Q: What does DFT-LDA give for NbAs(100) surface in I41md, no. 109 (5.2 Å thick) (remark: doubtful: it includes the strain energy of another functional's geometry)?
A: The E_surf is 2.67 J m-2.

Q: What does PBE+D3(BJ) give for the (11-20) surface of Ga2NP in P3m1 (7.0 Å film) (remark: doubtful: it includes the strain energy of another functional's geometry)?
A: The E_surf is 0.61 J m-2.

Task: estimate the CHGNet 0.3.0 (machine-learned potential) result for the (001) surface of Rh3Te4 in C2/m (17.8 Å film).
Answer: E_surf 0.49 J m-2

Q: What does GGA-PBEsol give for CoNiSi(100) surface in Pnma, no. 62 (4.9 Å thick)?
A: The E_surf is 2.51 J m-2.

Task: estimate the r²SCAN result for Si5CGe4(11-20) surface in R3m, no. 160 (3.8 Å thick) (remark: doubtful: it includes the strain energy of another functional's geometry).
Answer: E_surf 0.78 J m-2

Task: estimate the GGA-PBEsol result for the (100) surface of NbPO5 in P4/nmm (6.5 Å film).
Answer: E_surf 1.13 J m-2

Task: estimate the WC result for Rh3Si2(0001) surface in P-3m1, no. 164 (5.0 Å thick) (remark: doubtful: it includes the strain energy of another functional's geometry).
Answer: E_surf 1.89 J m-2

Task: estimate the WC result for rock-salt ScN(001) surface in Fm-3m, no. 225 (11.3 Å thick).
Answer: E_surf 1.35 J m-2

Q: What does GGA-PBEsol give for LaMn2Si2(101) surface in I4/mmm, no. 139 (3.7 Å thick)?
A: The E_surf is 2.00 J m-2.

Q: What does DFT-LDA give for CoPt2NiSi2(11-20) surface in R3m, no. 160 (5.8 Å thick) (remark: doubtful: it includes the strain energy of another functional's geometry)?
A: The E_surf is 2.43 J m-2.

Q: What does DFT-LDA give for fcc Sn(110) surface (5.1 Å thick)?
A: The E_surf is 0.52 J m-2.
Experiment gives Sn (I41/amd) a mean surface energy of 0.673 J/m² (at melting point, in vacuum, zero creep).

Task: estimate the SevenNet-0 (machine-learned potential) result for Ta2O5(010) surface in Cmmm, no. 65 (13.1 Å thick).
Answer: E_surf 0.61 J m-2